Calculated properties

crystal; space group; case; functional; remark; result; measured
BaCu2; P6/mmm; -; mBEEF; -; "density of states within about 0.2 eV of the Fermi energy 0.427 states/eV per atom; mean Fermi velocity ⟨v_F⟩ 5.340 10⁵ m/s"; -
rhombohedral mercury monoxide (HgO); R3m, No. 160; -; LDA; doubtful: it includes the strain energy of another functional's geometry; formation energy from the elements -0.4 eV per atom; HgO (red, orthorhombic, Pnma): formation enthalpy -90.7 kJ/mol (298 K)
tetragonal NbIrCo2; P4/mmm, No. 123; (110) plane strained biaxially by +1.6%; HSEsol; -; average volume per atom 13 A^3/atom; -
CsK3Cl4; Cmmm; +4.5% biaxial strain in the (010) plane, other dimensions held; PET-OMAD-S (machine-learned potential); -; frequency of the lowest Γ-point optical mode (negative values denote imaginary frequencies) 43.94 cm⁻¹; -
triclinic Sn2Pb3GeTe6; P1, No. 1; -; r²SCAN; -; incompressibility 28 GPa; -
tetragonal Cu2InGaTe4; I-4, No. 82; +2.25% (110) biaxial strain, out-of-plane dimension fixed; r²SCAN; -; frequency of the lowest Γ-point optical mode (negative values denote imaginary frequencies) 57.13 cm⁻¹; -
HfZrSe3Te; P3m1; +2% biaxial strain in the (0001) plane; r2SCAN+rVV10; -; ε_zz (z normal to the (0001) plane) -1.022 %; -
CuGeP2; I-42d; -; PET-OMAD-S (machine-learned potential); -; frequency of the lowest Γ-point optical mode (negative values denote imaginary frequencies) 91.60 cm⁻¹; -